- NaNCO [#160]: vdW-DF-cx electron effective mass 0.62 m_e
- Si2HCl5 [#14], +1.2% uniaxial strain along [001]: r2SCAN+D3(BJ) (remark: doubtful) electron effective mass 2.24 m_e